DFT results

Calculations on CsZr3InBi4 (space group P6/mmm) with r2SCAN+rVV10 yield a G of 12 GPa and an E-modulus of 32 GPa.

With DFT-r2SCAN, we obtain for lithium iron nitride (space group Ibam) a D_calc of 3.16 g/cm3, an E_compound − E_competing phases of -75 meV atom⁻¹ and a cohesive energy per atom of 3.73 eV atom⁻¹.

With DFT-r2SCAN, we obtain for KGd3MgHfO8 (space group P-42_1m) a G of 55 GPa and an E-modulus of 143 GPa.

With r2SCAN+rVV10, we obtain for Ba2La8Al2BiO3Te (space group Cmmm) a net spin moment of 0.00 μB per atom.

With DFT-r2SCAN, we obtain for LiCu2BeAlTe4 (space group Pnma) an enthalpy of formation of -0.44 eV atom⁻¹.

Calculations on magnesium indium telluride (space group P-42c) with r2SCAN+rVV10 yield a cell volume per atom of 35.2 Å³/atom.

Calculations on Hg2Ti3Ta2O13 (space group C2/c) with r2SCAN+U (remark: the crystal is unstable) yield an O2 release energy of 1.39 eV per molecule.

With DFT-r2SCAN, we obtain for Mn4ScN5 (space group Immm) a largest site-resolved magnetic moment of 3.43 μB, a saturation magnetic polarisation Js of 0.00 T, a Fermi-level spin polarization magnitude of 0.00 % and an E(lowest non-FM order) − E(FM) of -76 meV per magnetic atom.

With r2SCAN+rVV10, we obtain for Li2BeZnGa2As4 (space group P-4m2) a G of 52 GPa and an E-modulus of 124 GPa.

Calculations on the (001) surface of BaMgCu (space group P4/nmm) with DFT-r2SCAN yield a surface energy of 0.21 J m⁻².

Calculations on PbMg24Zn7O32 (space group Pm-3m) with DFT-r2SCAN yield a D_calc of 4.69 g/cm3, an E_compound − E_competing phases of 76 meV atom⁻¹ and a cohesive energy per atom of 4.82 eV atom⁻¹.

Calculations on Hf8Si8PSe3S4 (space group P4mm) with DFT-r2SCAN yield an enthalpy of formation of -1.15 eV atom⁻¹.

Calculations on a N-on-O substitution in lead titanate (space group R-3) with the study of a defect (r2SCAN+rVV10, along one configuration coordinate) yield a room-temperature spectral width of the acceptor emission of 0.58 eV and a defect electron-phonon coupling strength (Huang-Rhys S) of 16.3.

With DFT-r2SCAN, we obtain for RhIr2 (space group P-3m1) a cell volume per atom of 14.0 Å³/atom.

Calculations on Lu15UW7SbO48 (space group P1) with r2SCANh yield a calculated bandgap energy of 1.93 eV.

With r2SCAN+U, we obtain for a neutral O vacancy in Ba2NiNbO6 (space group P6_3/mmc) (O-rich limit) a formation enthalpy of 0.81 eV.